Simulation summary

## aqueous PAA + HF oxidation of the Si–Ge bond of SiH$_{2}$(OH)–GeH$_{3}$, a SiGe cluster model, 3 additional explicit water molecules, 1 M preassociated etchant, stepwise oxidation
r²SCAN-D4/SMD//B3LYP-D4 results
remark: this method missed its lab check
Gibbs free energy of association of the separated reactants into the reactant complex at 25 °C: 21.4 kJ mol⁻¹
Gibbs energy change at 25 °C on going from the separated reactants to transition state 1 (Si-F formation accompanied by 5 H transfers): 51.3 kJ mol⁻¹
Gibbs free energy at 25 °C of adduct intermediate Int1 referenced to the infinitely separated reactants: 13.4 kJ mol⁻¹
Gibbs energy change from the separated reactants to transition state 2 (formation of the Si–O bond accompanied by hydrogen transfer) at 25 °C: 64.5 kJ mol⁻¹
relative Gibbs energy of the adduct INT2 (25 °C, separated reactants as zero): 52.0 kJ mol⁻¹
Gibbs energy of the third transition state relative to the separated reactants (Ge-O forms, Si-Ge breaks and O-O breaks, 25 °C): 55.3 kJ/mol

## La- and F-doped o-HfO$_{2}$ (Pca2₁), La on 12.5% of cation sites and F on 6.25% of anion sites, stress-free, Hf$_{28}$La$_{4}$O$_{60}$F$_{4}$ SQS supercell, one configuration
DFT (PBEsol) results
tr(ε^S)/3 (static, relative): 23.3
ε$_{a}$ at fixed strain (static, long axis): 21.2
static dielectric constant along b at fixed strain: 24.6
polar-axis (c) static dielectric constant, strain-clamped: 24.3

## amorphous In-Ga oxide (In:Ga = 1:5), Ga atom (bonded to 5 O; to 4 O without the defect; 3.27 Å from the defect) at interstitial H (charge -1; as a hydroxyl; nearest metals Ga at 2.6 Å, In at 2.7 Å, Ga at 2.8 Å, Ga at 2.9 Å and Ga at 3.2 Å)
r2SCAN meta-GGA results
remark: such values missed their lab check; a learned potential made the glass; metals trap two of the electrons, and in HSE06 such forms are almost never as stable as charge +1; includes a lasting rearrangement of the glass
⁷¹Ga QCC (C_Q): -16.8 MHz
quadrupolar asymmetry: 0.69

## the aqueous cleavage of the Si-N bond of SiF3-NHSiH3 (a cluster model of silicon nitride) by water, 2 further explicit waters, in pure water, associative path
PBE0-D3(BJ)/SMD//B3LYP-D4 results
remark: this method missed its lab check; no saddle was found, so a constrained structure stands in for it
Gibbs energy change from the separated reactants to the fifth transition state (Si–N bond rupture) at 25 °C: -7.1 kJ mol⁻¹

## Mo3Si (Pm-3n), Be on Mo's site
RPBE on r²SCAN geometries results
remark: not checked against measurements
solution energy of Be relative to bulk Be and bulk Mo: 1.35 eV

## aminated monoclinic HfO2(001), with 3.8 bridging NH2 and 3.8 bridging OH per nm², surface Hf atom (bonded to 5 O and N, and to Cl of the adsorbate; 1.2 Å below the adsorbate-free surface's top heavy atom) beside reacted Cl2 (split into Cl (on Hf) and Cl (on N)), coverage 0.95 per nm²
PBEsol ΔSCF on r²SCAN+rVV10 geometries results
remark: its lab check passed, but had no case like this; the surface is metastable, as it has a lower form; its calibration, in a metal, may not carry over; other products may be lower; less sure for a transition metal in a compound
Hf 4f7/2 BE (vs. E$_{vac}$ of the adsorbate-free surface, one-point calibration to experiment): 20.54 eV

## amorphous SiOₓ with x = 1.75 (modelled as Si40O70), reaction Si-O + HBr → Si-Br + H-O of one molecule with one Si-O bond, at one 1.62 Å bond picked as typical, with the attacked Si bonded to 4 O, and the leaving O to 2 Si at an angle of 127° to the bond
r²SCAN on r²SCAN+rVV10 geometries results
remark: not checked against measurements; the glass is a bond-switching model
E(pre-reaction complex) − E(empty glass) − E(free molecule): 0.17 eV

## CH$_{3}$ adsorbed on the Al-terminated Al$_{3}$Ta(110) surface pre-covered by 8.6 Cl nm⁻², A = 1.4 nm²
RPBE//rev-vdW-DF2 results
remark: the same calculation in rev-vdW-DF2 missed its lab check on clean surfaces; the surface itself rearranges; the layer rearranges into a lower form than its reference; may include a further rebuilding of the surface
chemisorption or physisorption energy (negative if bound): -0.49 eV
coverage-induced change in adsorption energy from the clean surface (positive if weaker): 1.31 eV